r2SCAN+rVV10 predicts that CaAl3NOF12 (R3m) has a magnetic moment per atom of 0.00 μ_B/atom.
r²SCAN gives MnIn2O4 (Fd-3m) a magnetic moment per atom of 0.00 μ_B/atom.